compound	symmetry	system	theory	remark	Eem^vert (h⁺ capture, initial q = -1) [eV]	Franck-Condon photoionization energy for hole release from charge 0 [eV]
ordered Hf0.5Zr0.5O2	Pc, #7	N_i, net spin 1 μB at charge 0 and 0 μB at charge -1	hybrid DFT (HSE06)	the host also self-traps holes; such energies were too low in their lab check	0.91	4.34